Computed values

orthorhombic IrO4Ru (space group Cmmm), F-for-O substitution (F_O) (next to 2 Ir and 1 Ru), 1 in 16 / PBEsol+DMFT / largest lasting magnetic moment of any d shell in the paramagnetic regime 0.480 Bohr magnetons / maximum equal-time d-shell moment 1.523 Bohr magnetons
monoclinic FeIr5(010) surface (space group Cm), 6.8 Å film / MACE-MPA-0 (machine-learned potential) / surface energy 2.69 J/m^2
orthorhombic Ag4CuIrNi6 (space group Imm2) / PET-OMat-S (machine-learned potential) / speed of sound (shear waves, polycrystal) 2.208 km/s / Debye characteristic temperature from elastic data 310.7 K
monoclinic BaIn4O8Sr (space group Pm) / TASK / absorption edge at α = 10 μm⁻¹ 4.830 eV / 589 nm reflectivity 8.498 % / index of refraction at 589 nm 1.823 / optical constant k at λ = 589 nm 0.000 / index of refraction at 193 nm 2.083 / optical constant k at λ = 193 nm 0.372
cubic Cu2GaZr(110) surface (space group Fm-3m), 4.3 Å film / DFT (LDA) / work function φ 4.52 eV
Mo3Co3Al2 (space group R32), (10-10) surface, 4.0 Å film / DFT (r2SCAN) / surface energy 2.33 J/m^2
monoclinic N2VZr2(110) surface (space group C2/m), 4.1 Å film / r2SCAN+SOC / DOS near E_F (about ±0.2 eV) 0.530 states/eV per atom
Ir2PdSi2 (space group P4/mbm), (100) surface, 17.5 Å film / hybrid DFT (HSE06) (remark: doubtful: it includes the strain energy of another functional's geometry) / surface energy 2.31 J/m^2
monoclinic LuO4W (space group P2/c) / vdW-DF-cx / DOS near E_F (about ±0.4 eV) 0.434 states/eV per atom
SrCoSi (space group P4/nmm), (100) surface, 5.8 Å film / HSEsol / DOS near E_F (about ±0.2 eV) 0.540 states/eV per atom
Sr2Ca3Zn2 (space group P-1), neutral Ca vacancy (4-fold site), 35-atom cell, from the pure elements / hybrid DFT (HSE06) (remark: doubtful: it includes the strain energy of another functional's geometry) / formation energy 1.08 eV
triclinic As2Cd2GeP2Si (space group P1) / hybrid DFT (HSE06) / computed VBM–CBM gap 1.58 eV
tetragonal Ca5GaZn4(101) surface (space group P4/mmm), 7.1 Å film / vdW-DF / DOS near E_F (about ±0.2 eV) 0.782 states/eV per atom
tetragonal BaIn2Y (space group P4/mmm), neutral Ba vacancy defect (Vac_Ba), 32-atom cell, from the pure elements / DFT (r2SCAN) / formation energy 1.85 eV
orthorhombic Al3CuGa4La2 (space group C222) / SG4 / DOS near E_F (about ±0.4 eV) 0.322 states/eV per atom
Rh2AsSb (space group P21/c) / DFT (r2SCAN) / shortest interatomic distance d_min 2.429 Å
monoclinic AsIrSb (space group P21/c) / DFT (r2SCAN) / cell volume per atom 19.9 Å3/atom
Y4Au3Zn (space group P4/mmm), Mg substituting for Zn, 1 in 4 / DFT (PBEsol) / DOS near E_F (about ±0.4 eV) 0.743 states/eV per atom
tetragonal Al6MoTi (space group P4/mmm), Hg-for-Al substitution (Hg_Al) (next to 8 Al and 4 Ti), 1 in 24 / DFT (r2SCAN) / length of lattice vector a 3.810 Å / cell parameter along the c axis 8.459 Å / average bond length at the dopant site (12 nearest neighbors) 2.831 Å / per-atom volume change ΔV/V_0 1.423 %
trigonal MgO8Sb2SrZn (space group P3) / hybrid DFT (HSE06) / theoretical density 4.040 g/cm³ / mean NN distance 1.924 Å / length of lattice vector a 5.674 Å / cell parameter along the c axis 8.091 Å / mean bond length at the Mg site for 4-fold coordination 1.942 Å / mean bond length at the Zn site for 4-fold coordination 1.958 Å
trigonal CuPd2Pt3 (space group P-3m1) / DFT (LDA) (remark: doubtful: it includes the strain energy of another functional's geometry) / formation energy per atom -0.05 eV per atom
Si4GeSn3 (space group P3m1) / PET-OMAD-S (machine-learned potential) / formation energy per atom 0.13 eV per atom
tetragonal Ga2Hf2Ti(100) surface (space group P4/mbm), 10.4 Å film / DFT (r2SCAN) / DOS near E_F (about ±0.2 eV) 0.587 states/eV per atom / spin polarization around the Fermi energy 17.34 % / largest local magnetic moment (spin contribution) 1.269 Bohr magnetons
Zr3O, (11-20) film, about 11 Å thick, with Hf for the outermost Zr / hybrid DFT (HSE06) / work function φ 3.42 eV